Sr₂Cu₅Zn₄ (space group Fmmm, No. 69)
functional: r2SCAN
shortest Cu–Zn bond length: 2.47 Å
shortest Sr–Zn bond length: 3.14 Å

La3Co13B2 (space group P6/mmm)
functional: r2SCAN
shortest Co–B bond length: 2.06 Å
shortest Co–Co distance: 2.40 Å
shortest La–Co bond length: 2.95 Å

BaSrCuO₄ (space group I4mm, No. 107)
functional: r2SCAN
shortest Cu–O bond length: 1.89 Å
shortest Sr–O bond length: 2.57 Å
shortest Ba–O bond length: 2.59 Å

PtAgAu (space group P3m1, No. 156)
functional: r2SCAN
shortest Ag–Ag distance: 2.83 Å
shortest Au–Au distance: 2.83 Å
shortest Pt–Pt distance: 2.83 Å